PBEsol run on hydroxylated alpha-Al2O3 (0001) carrying 15.3 × 10¹⁴ bridging OH/cm², band of the bend of OH bonded to two Al and Ti (mixed with the bend of OH bonded to two Al; the 3rd highest in wavenumber of 4 such; one mode per cell) at the reacting site after the step O-SiMe3* + TiCl4 → O-TiCl3* + SiMe3Cl (earlier: SiMe3(NMe2) binds at O-H and loses NMe2 as HNMe2), 1.4 nm² per periodic cell (remark: such values missed their lab check in r2SCAN+rVV10; the product may have lower forms) finished: harmonic wavenumber = 970 cm-1
PBEsol run on adsorbate-free Mo(110), band of the up-and-down vibration of H bonded to three Mo (mixed with the in-plane vibration of H bonded to three Mo; the higher in wavenumber of 2 such; one mode per cell) at the reacting site after the step SiH3* → SiH2* + H* (earlier: SiH4 dissociates at its bond to H), 1.1 nm² per periodic cell (remark: such values missed their lab check in r2SCAN+rVV10; the product may have lower forms) finished: harmonic wavenumber = 1189 cm-1
r2SCAN run on zinc-blende InP (space group F-43m), Be on In's site next to Mg on In's site, charge 0, Cs symmetry, local vibrational mode: the highest of 11 found about its light atoms (remark: the defect has a further local mode, which wasn't calculated; further local modes may be missing) finished: harmonic wavenumber = 557 cm-1, harmonic wavenumber (64-site cell, one k-point) = 568 cm-1
r2SCAN+rVV10 run on amorphous InGaZnO4 with 6.9 OH/nm², band of the Al-O stretch of O bonded to Al, Ga and In (mixed with the Ga-O stretch of O bonded to Al, Ga and In; the higher in wavenumber of 2 such; one mode per cell) at the reacting site after the step O-H* + O-AlMe2* → (O)2AlMe* + CH4 (earlier: AlMe3 monomer binds at O-H and loses Me as CH4), 1.2 nm² per periodic cell (remark: such values missed their lab check in r2SCAN+rVV10; one small patch, and a learned potential made the glass; noisy force constants; the product may have lower forms) finished: harmonic wavenumber = 777 cm-1, harmonic wavenumber with D in place of H = 770 cm-1
r2SCAN+rVV10 run on hydroxylated (101) face of α-cristobalite SiO2 with 4.9 OH nm⁻² present as single silanols, band of the Si-O stretch of OH bonded to Si and Zn (one mode per cell) at the reacting site before the step Zn-O-H* + Hf(NMe2)4 → Zn-O-Hf(NMe2)3* + HNMe2 (earlier: ZnMe2 binds at O-H and loses Me as CH4, then H2O replaces the grafted group's Me with OH, releasing CH4), 1.6 nm² per periodic cell (remark: such values missed their lab check in r2SCAN+rVV10) finished: harmonic wavenumber = 865 cm-1, harmonic wavenumber with D in place of H = 860 cm-1
rev-vdW-DF2 run on (0001) surface of β-Si3N4 bearing 6.0 NH2 and 6.0 NH per square nanometer, band of the bend of NH bonded to Ru and Si (mixed with the bend of NH bonded to two Si; rock of CH2 bonded to two C; the lower in wavenumber of 2 such; one mode per cell) at the reacting site after the step N-H* + Ru(EtCp)(dmpd) → N-Ru(EtCp)* + Hdmpd (dmpd = 2,4-dimethylpentadienyl), 1.5 nm² per periodic cell (remark: such values missed their lab check in r2SCAN+rVV10; the product may have lower forms) finished: harmonic wavenumber = 761 cm-1
r2SCAN+rVV10 run on adsorbate-free Ir(111), band of the bend of IrH bonded to 9 Ir (2 modes per cell) at the reacting site after the step OH* → O* + H* (earlier: OH is adsorbed alone), 1.0 nm² per periodic cell (remark: such values missed their lab check in r2SCAN+rVV10; the product may have lower forms) finished: harmonic wavenumber (intensity-weighted mean) = 424 cm-1, harmonic wavenumber with D in place of H = 301 cm-1
r2SCAN run on aluminum arsenide, substitutional Te impurity at the As site complexed with a substitutional C impurity at the As site, charge 0, Cs symmetry, local vibrational mode: the 11th highest of 13 found about its light atoms, mostly of atoms other than the defect's C, in a phonon gap (remark: its lab check passed, but had no case like this; further local modes may be missing) finished: harmonic wavenumber = 261 cm-1, harmonic wavenumber (¹³C in place of ¹²C at the defect's C) = 260 cm-1
r2SCAN+rVV10 run on otherwise H-covered Si(001)-2×1 with a top layer of Ge, band of the rock of SiH2 bonded to two Ge (one mode per cell) at the reacting site before the step SiH2* → Si* + H2(g) (bridging the two atoms of one dimer (Ge and Ge)), 2.4 nm² per periodic cell finished: harmonic wavenumber = 414 cm-1, harmonic wavenumber with D in place of H = 325 cm-1
r2SCAN run on tetragonal germanium dioxide, substitutional N impurity at the O site complexed with a substitutional Ga impurity at the Ge site, charge +4, C1 symmetry, further mode above the host's phonon bands: the highest of 3, largest on an O with 3 Ge as neighbours finished: harmonic wavenumber = 907 cm-1
HSE06 run on 2H-molybdenum disulfide (space group P63/mmc, #194), H at an interstitial site complexed with a substitutional Se impurity at the S site, 2H polytype, at the measured lattice, charge 0, C1 symmetry, local vibrational mode: the 3rd highest of 3, a bend or wag of H across its bond to S finished: harmonic wavenumber = 575 cm-1
r2SCAN run on gallium nitride, substitutional Mg impurity at the Ga site complexed with a substitutional In impurity at the Ga site, charge -1, Cs symmetry, local vibrational mode: the highest of 3, in a phonon gap (remark: its lab check passed, but had no case like this) finished: harmonic wavenumber = 376 cm-1, harmonic wavenumber (²⁶Mg in place of ²⁴Mg at the defect's Mg) = 370 cm-1
RPBE at r2SCAN's lattice run on aluminum nitride, N self-interstitial complexed with a substitutional B impurity at the Al site, charge +2, Cs symmetry, local vibrational mode: the 2nd highest of 5 finished: harmonic wavenumber = 1138 cm-1
PBEsol at r2SCAN's lattice run on monoclinic ZrO2 (space group P21/c), C on O's site next to C on O's site, charge +1, at a 3-fold site of O, C1 symmetry, local vibrational mode: the only one, mainly a stretch of C-C (remark: its lab check passed, but had no case like this) finished: harmonic wavenumber = 1621 cm-1
rev-vdW-DF2 run on HfO2(-111) (monoclinic, hydroxylated, terminal OH 2.3/nm², bridging OH 2.3/nm²), band of the O-H stretch of hydrogen-bonded OH bonded to two Hf (one mode per cell) at the reacting site after the step O-H* + SiH3(NSi2H6) → O-SiH3* + disilazane, 1.3 nm² per periodic cell (remark: such values missed their lab check in r2SCAN+rVV10; the product may have lower forms) finished: harmonic wavenumber = 3054 cm-1
r2SCAN+rVV10 run on adsorbate-free Ru(0001), band of the skeletal bend at N bonded to two C and two Ru (mixed with the Ru-C stretch of CH2 bonded to N and Ru; one mode per cell) at the reacting site after the step NMe2* → MeN=CH2* + H* (earlier: NMe2 is adsorbed alone), 1.0 nm² per periodic cell (remark: such values missed their lab check in r2SCAN+rVV10; the product may have lower forms) finished: harmonic wavenumber = 581 cm-1, harmonic wavenumber with D in place of H = 502 cm-1
RPBE at r2SCAN's lattice run on ordered Hf0.5Zr0.5O2 (space group Pc, #7), substitutional C impurity at the O site complexed with a substitutional Al impurity at the Hf site, polar orthorhombic phase, Hf and Zr in alternate (001) planes, charge +3, at a 3-fold site of O, C1 symmetry, local vibrational mode: the highest of 3 (remark: its lab check passed, but had no case like this) finished: harmonic wavenumber = 1346 cm-1
r2SCAN+rVV10 run on clean 2×1-reconstructed Si0.25Ge0.75(001) surface, band of the scissor of AsH2 bonded to Si (one mode per cell) at the reacting site after the step AsH3(g) → AsH2* + H* (at the two atoms of one dimer (bare Si and bare Si)), 2.5 nm² per periodic cell (remark: the product may have lower forms) finished: harmonic wavenumber = 972 cm-1, harmonic wavenumber with D in place of H = 692 cm-1
rev-vdW-DF2 run on adsorbate-free Co(0001), band of the Mo-O stretch of O bonded to two Co and Mo (one mode per cell) at the reacting site after the step MoO2Cl2 → MoO2Cl* + Cl*, 0.8 nm² per periodic cell (remark: such values missed their lab check in r2SCAN+rVV10; the product may have lower forms) finished: harmonic wavenumber = 657 cm-1
HSE06 run on germanium, O at an interstitial site complexed with F at an interstitial site, at the measured lattice, charge +1, Cs symmetry, local vibrational mode: the 3rd highest of 4, mainly a stretch of Ge-F finished: harmonic wavenumber (64-site cell, one k-point) = 483 cm-1
RPBE at r2SCAN's lattice run on 4H-SiC (space group P63mc), interstitial C next to interstitial F, 4H polytype, charge -2, Cs symmetry, local vibrational mode: the only one found about its light atoms, mainly a stretch of C-C (remark: further local modes may be missing) finished: harmonic wavenumber = 1267 cm-1
PBEsol run on hydroxylated hexagonal La2O3(0001), with 10.0 OH per nm², band of the bend of OH bonded to two La (mixed with the bend of OH bonded to three La; one mode per cell) at the reacting site after the step O-H* + MoO2Cl2 → O-MoO2Cl* + HCl, 1.2 nm² cell (remark: such values missed their lab check in r2SCAN+rVV10; one of several forms of this termination; the product may have lower forms; less sure, as it couples to atoms that were held) finished: harmonic wavenumber = 517 cm-1
r2SCAN run on C (space group Fd-3m), Sn on C's site next to interstitial C, charge +1, Cs symmetry, further mode above the host's phonon bands: the 3rd highest of 4 calculated, largest on a C with 4 C as neighbours (remark: the defect has a further local mode, which wasn't calculated) finished: harmonic wavenumber = 1425 cm-1
PBEsol at r2SCAN's lattice run on zinc oxide, Li at an interstitial site complexed with a substitutional Cu impurity at the Zn site, charge +1, C1 symmetry, local vibrational mode: the 2nd highest of 2, mostly of atoms other than the defect's Li, in a phonon gap (remark: its lab check passed, but had no case like this) finished: harmonic wavenumber = 300 cm-1